DFT results

Hf0.5Zr0.5O2 (polar orthorhombic, No. 29) doped with Sc and V on 9.38% and 9.38% of the cation sites respectively, stress-free, one quasi-random Hf13Zr13Sc3V3O64 cell, single domain, axis 1 the long one and 3 along the polarization as counted from fluorite; hybrid DFT (HSE06) (remark: not checked against measurements); 31 component of the piezoelectric stress tensor e: -1.27 C m⁻²; 32 component of the piezoelectric stress tensor e: -0.92 C m⁻²; 15 component of the piezoelectric stress tensor e: -0.58 C m⁻²; 24 component of the piezoelectric stress tensor e: 0.23 C m⁻²